DFT results

r2SCAN gives Ca5N2Se2 [C2/m, monoclinic] (at 300 K) a frequency below which heat is carried in 100 nm grains (50%) of 71 cm-1 and a frequency below which heat is carried in 100 nm grains (90%) of 277 cm-1.
r2SCAN predicts that Sc3As2Te [I4/mmm, tetragonal] has a highest phonon energy of 34 meV.
r2SCAN+U predicts that CrLiCl4 [Imma, orthorhombic] has a rms displacement at 298 K (Li, a) of 0.163 Å, a rms displacement at 298 K (Li, b) of 0.163 Å, a rms displacement at 298 K (Li, c) of 0.168 Å, a rms displacement at 298 K (Cr, a) of 0.092 Å, a rms displacement at 298 K (Cr, b) of 0.117 Å and a rms displacement at 298 K (Cr, c) of 0.115 Å.
r2SCAN + SOC predicts that ZnCd2MgTe4 [I-4, tetragonal] has a undoped Seebeck coefficient (a, 900 K) of -545 μV/K and a undoped Seebeck coefficient (c, 900 K) of -526 μV/K.
r2SCAN predicts that MgB [R-3m, rhombohedral] has a plasma energy of 5.8 eV, a root mean square Fermi speed of 0.83 ×10⁶ m/s, a coupling weighted logarithmic mean phonon energy of 56 meV, a coupling weighted root mean square phonon energy of 68 meV, a lambda times mean square phonon energy of 1800 meV² and a phonon energy below which half of lambda lies of 70 meV.
r2SCAN+rVV10 and r2SCAN predicts that In2Te5 (diindium pentatelluride) [I4/m, tetragonal] has a strongest infrared line of 98 cm-1, a strongest infrared line's intensity of 958 km/mol, a total infrared intensity of 1615 km/mol and a highest polar longitudinal frequency of 175 cm-1.
r2SCAN and r2SCAN+rVV10 gives AgYTeS [R-3m, rhombohedral] a static permittivity of 16.
r2SCAN+rVV10 predicts that GaNH3F3 [Aem2, orthorhombic] (remark: has imaginary modes) has a most imaginary phonon frequency of -57 cm-1, a highest phonon frequency of 3481 cm-1 and a highest longitudinal phonon frequency at gamma of 3475 cm-1.
r2SCAN predicts that Bi2EuO4I [P4/mmm, tetragonal] (at 300 K) has a lattice thermal conductivity (a) of 9.0 W/(m K), a lattice thermal conductivity (b) of 9.0 W/(m K) and a lattice thermal conductivity (c) of 1.4 W/(m K).
r2SCAN predicts that LiSiBO4 [I-4] has a rms displacement at 298 K (Li, c) of 0.135 Å, a rms displacement at 298 K (Li, perpendicular to c) of 0.099 Å, a rms displacement at 298 K (Si, c) of 0.060 Å, a rms displacement at 298 K (Si, perpendicular to c) of 0.058 Å, a rms displacement at 298 K (B, c) of 0.066 Å and a rms displacement at 298 K (B, perpendicular to c) of 0.065 Å.
HSE06 + SOC predicts that rock-salt calcium telluride has a undoped Seebeck coefficient (900 K) of -245 μV/K.
r2SCAN and r2SCAN+rVV10 predicts that Hf(H2PO4)(PO4)·2H2O [P21] (remark: signs depend on the cell's orientation) has an ions' part of the Pockels coefficient (r43) of -0.77 pm/V, an ions' part of the Pockels coefficient (r22) of 0.51 pm/V, an ions' part of the Pockels coefficient (r52) of 0.46 pm/V, an ions' part of the Pockels coefficient (r12) of -0.33 pm/V, an ions' part of the Pockels coefficient (r32) of -0.27 pm/V and an ions' part of the Pockels coefficient (r61) of -0.15 pm/V.
r2SCAN gives chalcopyrite NaPN2 a refractive indices for light polarised (across c) of 1.950 and a refractive indices for light polarised (along c) of 1.935.
r2SCAN gives Ba12Cl5F19 [P-62m, hexagonal] a mean phonon frequency (Ba) of 105 cm-1, a mean phonon frequency (Cl) of 134 cm-1 and a mean phonon frequency (F) of 217 cm-1.
r2SCAN+rVV10 and r2SCAN predicts that MgKSb [P4/nmm, tetragonal] has a mean longitudinal polar phonon of 23 meV.
r2SCAN+U+rVV10 gives alpha-FeC2O4·2H2O an isochoric specific heat at 298 K of 0.938 J/(g K).
r2SCAN gives AuNiF [Pmn21, orthorhombic] a nearest neighbours (Ni–F) of 1.99 Å and a nearest neighbours (Ni–Au) of 2.60 Å.
r2SCAN + SOC gives TiMgN2 [Pnma, orthorhombic] (remark: The undoped crystal's own electrons and holes change the coefficient by 10 μV/K or more up to 10¹⁸ per cm³ at 900 K, and the second set's often at heavier doping and lower temperature too. Those values hang on the gap, and on giving electrons and holes the same relaxation time. r2SCAN usually makes a gap too narrow. HSE06 gives these bands a gap of 1.65 eV) a undoped Seebeck coefficient (600 K) of 225 μV/K and a undoped Seebeck coefficient (900 K) of 165 μV/K.
r2SCAN predicts that alpha-zinc metaphosphate (at 600 K) has a cubic forces at classical thermal displacements percent of harmonic of 19, a four phonon percent of heat carrying phonons scattering of 25 and a tunnelling percent of conductivity of 24.
r2SCAN gives Er3NdS6 [P21/m, monoclinic] (at 300 K) a lattice thermal conductivity within one 100 nm grain (a) of 1.6 W/(m K), a lattice thermal conductivity within one 100 nm grain (b) of 3.2 W/(m K) and a lattice thermal conductivity within one 100 nm grain (c) of 2.1 W/(m K).
r2SCAN+rVV10 predicts that TmCsSiS4 [P212121, orthorhombic] has a rms displacement at 298 K (Si, a) of 0.097 Å, a rms displacement at 298 K (Si, b) of 0.095 Å, a rms displacement at 298 K (Si, c) of 0.105 Å, a rms displacement at 298 K (S, a) of 0.109 Å, a rms displacement at 298 K (S, b) of 0.108 Å and a rms displacement at 298 K (S, c) of 0.112 Å.
r2SCAN + SOC gives electrons in BaCuAs [P-6m2] (remark: The undoped crystal's own electrons and holes change the coefficient by 10 μV/K or more up to 10¹⁹ per cm³ at 300 K, up to 10²⁰ at 600 K and up to 10²¹ at 900 K, and the second set's often at heavier doping and lower temperature too. Those values, of which some even have their sign reversed, hang on the gap, and on giving electrons and holes the same relaxation time. r2SCAN usually makes a gap too narrow. HSE06 gives these bands a gap of 0.55 eV) a Seebeck coefficient at 600 K (doping 1e+18 per cm³) of 104 μV/K, a Seebeck coefficient at 600 K (doping 1e+19 per cm³) of 82 μV/K, a Seebeck coefficient at 600 K (doping 1e+20 per cm³) of -177 μV/K and a Seebeck coefficient at 600 K (doping 1e+21 per cm³) of -222 μV/K.
r2SCAN+rVV10 predicts that NdSBr [P21/c, monoclinic] (at 300 K) has a frequency below which heat is carried (50%) of 41 cm-1 and a frequency below which heat is carried (90%) of 237 cm-1.
r2SCAN predicts that orthorhombic IrSrO3 (at 300 K) has a frequency below which heat is carried (50%) of 60 cm-1 and a frequency below which heat is carried (90%) of 190 cm-1.